DFT results

Within r2SCAN+rVV10, the reaction Ru(dmbd)(CO)3 → Ru(dmbd)(CO)2* + CO (Ru(dmbd)(CO)3 = tricarbonyl(2,3-dimethylbutadiene)ruthenium) on methylated amorphous SiO2 as a model for SiOCH, with 2.8 Si–CH3 nm⁻² and 1.4 OH nm⁻² (1.45 nm² supercell) (remark: one patch of a glass that a learned potential made; the slab may have a lower form) is found to have a partial charge of the reacting O atom at the transition state from Bader analysis of -1.47 e, a partial charge of the reacting Ru atom at the transition state from Bader analysis of 0.85 e and a partial charge of the reacting C atom at the transition state from Bader analysis of 1.03 e.